Pd replacing Cu in TiIr2Cu in P4/mmm (1 out of 8) was studied in r²SCAN, where its near-Fermi-level density of states (DOS, window half-width ≈ 0.4 eV) equals 0.696 states/eV per atom.